DFT results

With AM05, we obtain for MgTl2SiTe4 (I-42m) (remark: without LO-TO splitting) a highest Γ-point phonon frequency of 337 cm⁻¹. Calculations on BiScO2S (P4mm) with SevenNet-l3i5 (machine-learned potential) (remark: without LO-TO splitting) yield a highest Γ-point phonon frequency of 495 cm⁻¹. Calculations on Ge3Si2C (#156) ((10-10) in-plane biaxial strain of +1%) with PBEsol (remark: without LO-TO splitting) yield a highest Γ-point phonon frequency of 724 cm⁻¹. Calculations on Cd5S3Se2 (#119) with r2SCAN (remark: without LO-TO splitting) yield a highest Γ-point phonon frequency of 281 cm⁻¹. Calculations on Ba2InO3Br (#129) (under biaxial strain of +2% in the (001) plane, other dimensions fixed) with r2SCAN+D3(BJ) (remark: without LO-TO splitting) yield a highest Γ-point phonon frequency of 584 cm⁻¹. Calculations on W2TaNbC4 (#47) with PBEsol (remark: without LO-TO splitting) yield a highest Γ-point phonon frequency of 698 cm⁻¹. With PET-MAD-S 1.6+D3(BJ) (machine-learned potential), we obtain for Sr2SF2 (#164) (remark: without LO-TO splitting) a highest Γ-point phonon frequency of 294 cm⁻¹. Calculations on antifluorite potassium oxide (#225) with PBEsol (remark: without LO-TO splitting) yield a highest Γ-point phonon frequency of 206 cm⁻¹. Calculations on Pb2Zn2S3Te (#156) with MACE-MPA-0 (machine-learned potential) (remark: without LO-TO splitting) yield a highest Γ-point phonon frequency of 275 cm⁻¹. With r2SCAN, we obtain for Ag4SrAs2 (#166) (remark: without LO-TO splitting) a highest Γ-point phonon frequency of 157 cm⁻¹. Calculations on Sr2ScO3H (I4mm) with PBEsol (remark: without LO-TO splitting) yield a highest Γ-point phonon frequency of 1040 cm⁻¹. Calculations on CsNaCdTe2 (#119) with PET-OMAD-S (machine-learned potential) (remark: without LO-TO splitting) yield a highest Γ-point phonon frequency of 208 cm⁻¹. Calculations on SiSbTe3 (#11) with r2SCAN+rVV10 (remark: without LO-TO splitting) yield a highest Γ-point phonon frequency of 268 cm⁻¹. Calculations on Mg2Pt3Zn3 (#38) with PET-MAD-S 1.6 (machine-learned potential) (remark: without LO-TO splitting) yield a highest Γ-point phonon frequency of 348 cm⁻¹. Calculations on BaSr2Zn (P4/mmm) with PBEsol (remark: without LO-TO splitting) yield a highest Γ-point phonon frequency of 109 cm⁻¹. Calculations on MnGe (manganese monogermanide) (#198) (under 10 GPa pressure) with CHGNet 0.3.0 (machine-learned potential) (remark: without LO-TO splitting) yield a highest Γ-point phonon frequency of 237 cm⁻¹. With r2SCAN, we obtain for Na2HgSe2 (#139) (under biaxial strain of +1.6% in the (001) plane, other dimensions fixed) (remark: without LO-TO splitting) a highest Γ-point phonon frequency of 256 cm⁻¹. Calculations on HfTaMoRu (#99) with SevenNet-l3i5 (machine-learned potential) (remark: without LO-TO splitting) yield a highest Γ-point phonon frequency of 157 cm⁻¹. With PBEsol, we obtain for V6CuNi (#200) (remark: without LO-TO splitting) a highest Γ-point phonon frequency of 317 cm⁻¹. Calculations on Ga4NSb3 (#25) with PET-MAD-S 1.6 (machine-learned potential) (remark: without LO-TO splitting) yield a highest Γ-point phonon frequency of 543 cm⁻¹. With PBEsol, we obtain for Mg2Hf2AsP3 (Pm) (at 3 GPa) (remark: without LO-TO splitting) a highest Γ-point phonon frequency of 341 cm⁻¹. Calculations on NaVOCl4 (C2) with rVV10 (remark: without LO-TO splitting) yield a highest Γ-point phonon frequency of 884 cm⁻¹. With HISS, we obtain for ScLaPt2Al2 (P-3m1) (at 12 GPa) (remark: without LO-TO splitting) a highest Γ-point phonon frequency of 372 cm⁻¹. With HSE06, we obtain for CrCu2Pd (#123) (in the CrPt2Pd lattice) (remark: without LO-TO splitting) a highest Γ-point phonon frequency of 204 cm⁻¹.